First-principles data

r²SCAN+U predicts that LaCoB3O7 (space group Cmme) (temp. 300 K) has a 50% thermal conductivity accumulation frequency at 100 nm grain size of 168 cm^-1 and a 90% thermal conductivity accumulation frequency at 100 nm grain size of 567 cm^-1.
r²SCAN gives IrS2 (space group Pnma) (at 300 K) a 50% thermal conductivity accumulation frequency at 100 nm grain size of 100 cm^-1 and a 90% thermal conductivity accumulation frequency at 100 nm grain size of 160 cm^-1.
r²SCAN gives Ba3Ti2O7 (space group Fmm2) (temp. 300 K) a 50% thermal conductivity accumulation frequency at 100 nm grain size of 68 cm^-1 and a 90% thermal conductivity accumulation frequency at 100 nm grain size of 318 cm^-1.
r²SCAN gives NaSr3SbO6 (space group R-3c) (temp. 600 K) a 50% thermal conductivity accumulation frequency at 100 nm grain size of 72 cm^-1 and a 90% thermal conductivity accumulation frequency at 100 nm grain size of 221 cm^-1.
r²SCAN gives TbMoO4F (space group P21/c) (temp. 600 K) a 50% thermal conductivity accumulation frequency at 100 nm grain size of 54 cm^-1 and a 90% thermal conductivity accumulation frequency at 100 nm grain size of 770 cm^-1.
r²SCAN gives CuBe2GaSe4 (space group I-42m) (at 300 K) a 50% thermal conductivity accumulation frequency at 100 nm grain size of 70 cm^-1 and a 90% thermal conductivity accumulation frequency at 100 nm grain size of 157 cm^-1.
r²SCAN+rVV10 gives In2GeS (space group I-42d) (at 300 K) a 50% thermal conductivity accumulation frequency at 100 nm grain size of 48 cm^-1 and a 90% thermal conductivity accumulation frequency at 100 nm grain size of 112 cm^-1.
r²SCAN+rVV10 gives Sr6TeSe2S3 (space group C2/m) (temp. 600 K) a 50% thermal conductivity accumulation frequency at 100 nm grain size of 58 cm^-1 and a 90% thermal conductivity accumulation frequency at 100 nm grain size of 113 cm^-1.
r²SCAN predicts that manganese selenogallate (space group I-4) (temp. 600 K) has a 50% thermal conductivity accumulation frequency at 100 nm grain size of 44 cm^-1 and a 90% thermal conductivity accumulation frequency at 100 nm grain size of 87 cm^-1.
r²SCAN+rVV10 gives Ba3Mg2Cu2Sb4 (space group P-3m1) (temp. 300 K) a 50% thermal conductivity accumulation frequency at 100 nm grain size of 59 cm^-1 and a 90% thermal conductivity accumulation frequency at 100 nm grain size of 107 cm^-1.
r²SCAN+U predicts that alpha-manganese(IV) oxide (temp. 600 K) has a 50% thermal conductivity accumulation frequency at 100 nm grain size of 156 cm^-1 and a 90% thermal conductivity accumulation frequency at 100 nm grain size of 337 cm^-1.
r²SCAN+rVV10 predicts that Sr4SiP4 (space group P42/nmc) (temp. 600 K) has a 50% thermal conductivity accumulation frequency at 100 nm grain size of 50 cm^-1 and a 90% thermal conductivity accumulation frequency at 100 nm grain size of 114 cm^-1.